Simulation summary

## CdCN₂(011̄2) covered by GeSb₂Te₄(0001)
r²SCAN+rVV10 results
separation work: 0.39 J m⁻²
smallest cross-interface atomic separation: 3.18 Å
interface dipole potential: -0.25 eV

## W(110) on PbF2(110) (fluorite structure)
r²SCAN+rVV10 results
separation between the metal and substrate slabs: 2.06 Å